* AlGa$_7$Sb$_8$ [F$\bar{4}$3m, #216]: r²SCAN+rVV10 shifted to the HSE06 gap absorption coefficient at 589 nm from direct transitions 11 per μm, η$_{max}$ of an ideal 0.5 μm thick solar cell (direct transitions only) 27.7 %
* CoSbSe [P213]: r²SCAN shifted to the HSE06 gap absorption coefficient at 589 nm from direct transitions 50 per μm, η$_{max}$ of an ideal 0.5 μm thick solar cell (direct transitions only) 29.2 %
* pyrochlore O$_7$Sn$_2$Ta$_2$: r²SCAN shifted to the HSE06 gap absorption coefficient at 589 nm from direct transitions 0.00 per μm, η$_{max}$ of an ideal 0.5 μm thick solar cell (direct transitions only) 12.3 %
* EuH$_6$IrK [F$\bar{4}$3m, #216]: r²SCAN shifted to the HSE06 gap absorption coefficient at 589 nm from direct transitions 0.00 per μm, η$_{max}$ of an ideal 0.5 μm thick solar cell (direct transitions only) 14.2 %
* argyrodite Cu$_7$PS$_6$ [P2$_1$3, #198]: r²SCAN shifted to the HSE06 gap absorption coefficient at 589 nm from direct transitions 0.060 per μm, η$_{max}$ of an ideal 0.5 μm thick solar cell (direct transitions only) 11.3 %
* Bi2MnSe4 [Fd-3m]: r²SCAN+rVV10 shifted to the HSE06 gap absorption coefficient at 589 nm from direct transitions 0.00 per μm, η$_{max}$ of an ideal 0.5 μm thick solar cell (direct transitions only) 13.0 %
* ZnO (zinc(II) oxide) [Pm$\bar{3}$n, #223]: r²SCAN shifted to the HSE06 gap absorption coefficient at 589 nm from direct transitions 0.00 per μm, η$_{max}$ of an ideal 0.5 μm thick solar cell (direct transitions only) 8.7 %
* Cu2MgMn3O8 [P4332]: r²SCAN+U shifted to the HSE06 gap absorption coefficient at 589 nm from direct transitions 60 per μm, η$_{max}$ of an ideal 0.5 μm thick solar cell (direct transitions only) 23.2 %
* LaCu4In [F-43m]: r²SCAN shifted to the HSE06 gap absorption coefficient at 589 nm from direct transitions 97 per μm, η$_{max}$ of an ideal 0.5 μm thick solar cell (direct transitions only) 5.7 %
* Au$_3$Bi$_4$Pr$_3$ [I$\bar{4}$3d, #220]: r²SCAN+rVV10 shifted to the HSE06 gap absorption coefficient at 589 nm from direct transitions 66 per μm, η$_{max}$ of an ideal 0.5 μm thick solar cell (direct transitions only) 19.8 %
* Br$_9$In$_7$ [Pa$\bar{3}$, #205]: r²SCAN+rVV10 shifted to the HSE06 gap absorption coefficient at 589 nm from direct transitions 0.00 per μm, η$_{max}$ of an ideal 0.5 μm thick solar cell (direct transitions only) 12.0 %
* YbCoH3 [Pm-3m]: r²SCAN shifted to the HSE06 gap absorption coefficient at 589 nm from direct transitions 0.00 per μm, η$_{max}$ of an ideal 0.5 μm thick solar cell (direct transitions only) 8.2 %
* BiFr$_2$I$_6$Tl [Fm$\bar{3}$m, #225]: r²SCAN+rVV10 shifted to the HSE06 gap absorption coefficient at 589 nm from direct transitions 7.3 per μm, η$_{max}$ of an ideal 0.5 μm thick solar cell (direct transitions only) 30.2 %
* Cl$_6$Cs$_2$CuNa [Fm$\bar{3}$m, #225]: r²SCAN+rVV10 shifted to the HSE06 gap absorption coefficient at 589 nm from direct transitions 43 per μm, η$_{max}$ of an ideal 0.5 μm thick solar cell (direct transitions only) 24.4 %
* Ba$_2$NpS$_6$Ti [Fm$\bar{3}$m, #225]: r²SCAN+rVV10 shifted to the HSE06 gap absorption coefficient at 589 nm from direct transitions 17 per μm, η$_{max}$ of an ideal 0.5 μm thick solar cell (direct transitions only) 31.2 %
* cubic AmLiRb2Br6 [Fm-3m]: r²SCAN+rVV10 shifted to the HSE06 gap absorption coefficient at 589 nm from direct transitions 0.00 per μm, η$_{max}$ of an ideal 0.5 μm thick solar cell (direct transitions only) 7.9 %
* Br$_6$MnPdRb$_2$ [Fm$\bar{3}$m, #225]: r²SCAN+U+rVV10 shifted to the HSE06 gap absorption coefficient at 589 nm from direct transitions 17 per μm, η$_{max}$ of an ideal 0.5 μm thick solar cell (direct transitions only) 12.1 %
* O$_{12}$Rb$_4$SnU$_3$ [Im$\bar{3}$m, #229]: r²SCAN shifted to the HSE06 gap with spin–orbit coupling absorption coefficient at 589 nm from direct transitions 0.00 per μm, η$_{max}$ of an ideal 0.5 μm thick solar cell (direct transitions only) 12.7 %
* LiPtScSi [F$\bar{4}$3m, #216]: r²SCAN shifted to the HSE06 gap absorption coefficient at 589 nm from direct transitions 19 per μm, η$_{max}$ of an ideal 0.5 μm thick solar cell (direct transitions only) 16.3 %
* Rb7NaSi8 [Pa-3]: r²SCAN shifted to the HSE06 gap absorption coefficient at 589 nm from direct transitions 0.00 per μm, η$_{max}$ of an ideal 0.5 μm thick solar cell (direct transitions only) 15.3 %
* BiK$_3$Te$_3$ [P2$_1$3, #198]: r²SCAN+rVV10 shifted to the HSE06 gap absorption coefficient at 589 nm from direct transitions 0.00 per μm, η$_{max}$ of an ideal 0.5 μm thick solar cell (direct transitions only) 18.4 %
* LiOsSiV [F$\bar{4}$3m, #216]: r²SCAN shifted to the HSE06 gap absorption coefficient at 589 nm from direct transitions 90 per μm, η$_{max}$ of an ideal 0.5 μm thick solar cell (direct transitions only) 15.4 %
* Fr2AgSbBr6 [Fm-3m]: r²SCAN+rVV10 shifted to the HSE06 gap absorption coefficient at 589 nm from direct transitions 0.00 per μm, η$_{max}$ of an ideal 0.5 μm thick solar cell (direct transitions only) 4.6 %
* La$_6$O$_{12}$Sb$_4$Te$_3$ [Fd$\bar{3}$m, #227]: r²SCAN shifted to the HSE06 gap absorption coefficient at 589 nm from direct transitions 3.9 per μm, η$_{max}$ of an ideal 0.5 μm thick solar cell (direct transitions only) 18.1 %